DFT results

Q: What does LAK give for the H_i^{0} defect in Si9C in I-4 (30-atom cell, Si-rich) (remark: doubtful: it includes the strain energy of another functional's geometry)?
A: The formation energy E_f is 2.01 eV.

Q: What does HSE06 give for the C_N^{0} defect (site 3 of 4) in Hf2Zr5C3N4 in Cm (42-atom cell, from the pure elements) (remark: doubtful: it includes the strain energy of another functional's geometry)?
A: The formation energy E_f is 1.23 eV.

Q: What does vdW-DF-cx give for a neutral Mo vacancy (site 2 of 3) in WMo3Se5Te3 in Pm (24-atom cell, from the pure elements) (remark: doubtful: it includes the strain energy of another functional's geometry)?
A: The formation energy E_f is 3.81 eV.

Q: What does r2SCAN give for the V_As^{0} defect (next to 4 Al) in GaAl3N2As2 in P3m1 (32-atom cell, from the pure elements)?
A: The formation energy E_f is 2.16 eV.

Q: What does PET-MAD-S 1.6 (machine-learned potential) give for a neutral H vacancy in HPbOI in C2/m (32-atom cell, from the pure elements) (remark: doubtful: it includes the strain energy of another functional's geometry)?
A: The formation energy E_f is 1.77 eV.

Q: What does AM05 give for a neutral Sb-on-P antisite (site 2 of 3) in InAlPSb in Pmm2 (24-atom cell, from the pure elements) (remark: doubtful: it includes the strain energy of another functional's geometry)?
A: The formation energy E_f is 0.65 eV.

Q: What does PBEsol give for a neutral Hf vacancy (17-fold site) in Hf5Ge3N in P63/mcm (36-atom cell, from the pure elements)?
A: The formation energy E_f is 3.80 eV.

Task: estimate the r2SCAN+SOC result for a neutral Zn vacancy in Sc4Ir2PdZn in R-3m (32-atom cell, from the pure elements) (remark: doubtful: it includes the strain energy of another functional's geometry).
Answer: formation energy E_f 0.50 eV

Task: estimate the r2SCAN+SOC result for a neutral Nb vacancy (next to 4 Nb and 4 W) in Nb3WMo2 in Cmmm (24-atom cell, from the pure elements) (remark: doubtful: it includes the strain energy of another functional's geometry).
Answer: formation energy E_f 3.76 eV

Q: What does r2SCAN+D3(BJ) give for the V_O^{0} defect (site 2 of 3) in johachidolite (CaAlB3O7) (48-atom cell, from the pure elements)?
A: The formation energy E_f is 6.99 eV.

Q: What does r2SCAN+rVV10 give for the V_Co^{0} defect (site 1 of 4) in Ti3NbCo8 in Cm (36-atom cell, from the pure elements)?
A: The formation energy E_f is 1.72 eV.

Task: estimate the r2SCAN result for the Ga_Mn^{0} defect in TaMnGa2 in P4/mmm (32-atom cell, from the pure elements).
Answer: formation energy E_f 0.26 eV